{"formula": "HfSSe on PdS2", "xc": "HSE06 with r2SCAN's spin-orbit shift", "theoretical bandgap of the bottom layer [eV]": 2.21, "theoretical bandgap of the top layer [eV]": 1.41}
{"formula": "BiTeBr on GaS", "xc": "HSE06 with r2SCAN's spin-orbit shift", "theoretical bandgap of the bottom layer [eV]": 3.30, "theoretical bandgap of the top layer [eV]": 1.41}
{"formula": "bismuth tellurobromide/MoSi2N4 vdW heterojunction", "xc": "HSE06 with r2SCAN's spin-orbit shift", "theoretical bandgap of the bottom layer [eV]": 2.40, "theoretical bandgap of the top layer [eV]": 1.41}
{"formula": "cadmium iodide/PtTeSe vdW heterojunction", "xc": "HSE06 with r2SCAN's spin-orbit shift", "theoretical bandgap of the bottom layer [eV]": 1.13, "theoretical bandgap of the top layer [eV]": 3.12}
{"formula": "ZrSSe/WSi2N4 vdW heterojunction", "xc": "HSE06 with r2SCAN's spin-orbit shift", "theoretical bandgap of the bottom layer [eV]": 2.73, "theoretical bandgap of the top layer [eV]": 1.38}
{"formula": "zirconium diselenide/tellurium dioxide vdW heterojunction", "xc": "HSE06 with r2SCAN's spin-orbit shift", "theoretical bandgap of the bottom layer [eV]": 3.67, "theoretical bandgap of the top layer [eV]": 1.08}
{"formula": "WSSe/Mo0.5W0.5S2 vdW heterojunction", "xc": "HSE06 with r2SCAN's spin-orbit shift", "theoretical bandgap of the bottom layer [eV]": 2.05, "theoretical bandgap of the top layer [eV]": 1.90}
{"formula": "SnSe2 on MoSi2N4", "xc": "HSE06 with r2SCAN's spin-orbit shift", "theoretical bandgap of the bottom layer [eV]": 2.40, "theoretical bandgap of the top layer [eV]": 1.45}
{"formula": "molybdenum sulfide selenide/MoSSe vdW heterojunction", "xc": "HSE06 with r2SCAN's spin-orbit shift", "theoretical bandgap of the bottom layer [eV]": 1.94, "theoretical bandgap of the top layer [eV]": 1.94}
{"formula": "palladium diselenide/hafnium diselenide vdW heterojunction", "xc": "HSE06 with r2SCAN's spin-orbit shift", "theoretical bandgap of the bottom layer [eV]": 1.13, "theoretical bandgap of the top layer [eV]": 2.25}
{"formula": "ZrSeS/palladium diselenide vdW heterojunction", "xc": "HSE06 with r2SCAN's spin-orbit shift", "theoretical bandgap of the bottom layer [eV]": 2.25, "theoretical bandgap of the top layer [eV]": 1.38}
{"formula": "palladium diselenide/molybdenum disulfide vdW heterojunction", "xc": "HSE06 with r2SCAN's spin-orbit shift", "theoretical bandgap of the bottom layer [eV]": 2.07, "theoretical bandgap of the top layer [eV]": 2.25}
{"formula": "tin diselenide/tin disulfide vdW heterojunction", "xc": "HSE06 with r2SCAN's spin-orbit shift", "theoretical bandgap of the bottom layer [eV]": 2.46, "theoretical bandgap of the top layer [eV]": 1.45}
{"formula": "platinum diselenide/platinum disulfide vdW heterojunction", "xc": "HSE06 with r2SCAN's spin-orbit shift", "theoretical bandgap of the bottom layer [eV]": 2.62, "theoretical bandgap of the top layer [eV]": 1.74}
{"formula": "TiNBr on GaSe", "xc": "HSE06 with r2SCAN's spin-orbit shift", "theoretical bandgap of the bottom layer [eV]": 2.98, "theoretical bandgap of the top layer [eV]": 1.60}
{"formula": "PtSeS/ZrSSe vdW heterojunction", "xc": "HSE06 with r2SCAN's spin-orbit shift", "theoretical bandgap of the bottom layer [eV]": 1.38, "theoretical bandgap of the top layer [eV]": 2.11}